Calculated properties

Ge at the (21-31) twin boundary in hcp Ru, one solute atom per 0.93 nm²
functional: r2SCAN
remark: only its sign was checked against measurements; the host has moments that may be an artifact
Rice-Wang change in work of separation per solute atom, solute left in its as-cleaved position (negative if embrittling): -1.33 eV
W_sep(segregated) − W_sep(clean), as-cleaved solute position: -0.23 J m⁻²

RuCl4 adsorbed on Al-terminated RuAl(100) precovered with 4.7 C2H5 per nm², 1.07 nm² cell
functional: rev-vdW-DF2
remark: the layer rearranges into a higher form than its reference, and a lower one may exist
sum of net atomic Bader charges over the adsorbate: -2.59 e
work function change upon adsorption, ΔΦ: 0.64 eV
top harmonic vibrational frequency of the adsorbed species: 350 cm^-1

zinc-blende Si0.5Ge0.5, Sb_Si–B_Si center, an ordered alloy, charge 0, atom: B with 4 Ge at 2.12 to 2.14 Å, part of the defect
functional: HSE06 ΔSCF on r2SCAN geometries
remark: such values missed their lab check, which had only other elements; one k-point can split like atoms by about 0.3 eV
B 1s binding energy minus that of boron substituting for germanium in charge state -1: 0.70 eV

third intermediate in the aqueous cleavage of the Ge-O bond of GeF3-OSi(OH)3 (a cluster model of a silicate of Ge) by H2O2 (keeping its O-O bond), 3 further explicit waters, etchant at 1 mol/L, associative path; at this point: adduct
functional: B3LYP-D4/C-PCM
interatomic distance r(Ge-O) for the bond to the departing group: 2.053 Å

GaAs(110) fully covered with Ga-OH and As-H groups (one OH per top Ga, one H per top As), surface O atom (bonded to Ga, and to Si of the adsorbate; 0.1 Å below the adsorbate-free surface's top heavy atom) beside the adsorbed product of the step O-H* + SiH3(NiPr2) → O-SiH3* + HNiPr2, at a coverage of 0.74/nm²
functional: HSE06 ΔSCF on r2SCAN+rVV10 geometries
remark: its lab check passed, but had no case like this; the surface is metastable, as it has a lower form; the product may have lower forms
O 1s BE (vs. E_vac of the adsorbate-free surface, one-point calibration to experiment): 535.35 eV

RuO2 [P42/mnm], B migration by the interstitial mechanism, in the slowest direction, within the (001) plane
functional: r2SCAN+rVV10 + harmonic transition-state theory on rescaled r2SCAN geometries and vibrations
remark: not checked against measurements; run without spin, though r2SCAN would give the crystal moments
log10 of the diffusion coefficient in m²/s at 100 °C: -39.5
log10 of the diffusion coefficient in m²/s at 400 °C: -24.6
log10 of the diffusion coefficient in m²/s at 800 °C: -17.6
Arrhenius activation energy Ea of diffusion at 400 °C: 2.49 eV
base-10 logarithm of the Arrhenius prefactor for diffusion in m²/s at 400 °C: -6.0

CH3 loss from Si(CH3)2(OC(CH3)(CHC(CH3)(O)))* to give Si(CH3)(OC(CH3)(CHC(CH3)(O)))* and CH3* on Cu(111)
functional: RPBE//rev-vdW-DF2
remark: not checked against measurements
energy of reaction with all species adsorbed separately: 1.08 eV

gas-phase protolysis Ti(N(CH3)2)4 + CH3CH(CH3)OH → Ti(CH3CH(CH3)O)(N(CH3)2)3 + HN(CH3)2
functional: transition-state theory with Eckart tunneling on ωB97M-V//ωB97X-D3(BJ)
remark: this method missed its lab check on rates; overstated, as the saddle lies below the reactants
log10 of the per-collision reaction probability at 100 °C in the high-pressure limit: -6.1
log10 of the per-collision reaction probability at 200 °C in the high-pressure limit: -6.3
log10 of the per-collision reaction probability at 300 °C in the high-pressure limit: -6.4
log10 of the per-collision reaction probability at 400 °C in the high-pressure limit: -6.5

ZnSe, point defect C_Zn, charge state q = 0
functional: PBEsol
remark: from a small supercell, whose images affect the defect strongly
nearest-neighbor C–Se distance (4 Se atoms): 2.28 Å
C–Se bond-stretching stiffness for each of the 4 Se atoms closest to C: 1.7 eV/Å²

the reaction Ni(CH3N(CH3)CH2CHN(CH3)CH3)Cl2* → NiCl2* + CH3N(CH3)CH2CHN(CH3)CH3* on Al/Ni-terminated NiAl(110)
functional: optB88-vdW//rev-vdW-DF2
remark: the same calculation in rev-vdW-DF2 missed its lab check
forward barrier Ea,fwd, referenced to the adsorbed reactant: 0.33 eV

inward diffusion of hydrogen at the Si-terminated (011) face of RhSi with the MnP structure, axes b < a < c, the most weakly bound atom of an adsorbed layer of 10.1 H atoms/nm² (8 per cell), with the others left on the surface, from its most stable site up to 2.15 Å deep to that 2.15 to 4.3 Å deep
functional: r2SCAN+rVV10 on rescaled rev-vdW-DF2 geometries
remark: not checked against measurements
overall classical barrier height (ZPE excluded): 0.61 eV

wurtzite AlN [P63mc], Hf on Al's site next to Zr on Al's site, in its lowest form at each charge
functional: HSE06
remark: not checked against measurements
algebraically smallest eigenvalue of Pij, the elastic dipole tensor, in the +1 charge state with EF at the valence-band edge (positive if the crystal expands): 20.6 eV
intermediate principal value of the force dipole tensor (elastic dipole, positive for dilation of the crystal) in the +1 charge state, EF at the valence band top: 24.1 eV
largest eigenvalue of the defect force-dipole tensor at charge +1, with the Fermi level at the valence band edge (positive when the defect expands the lattice): 25.3 eV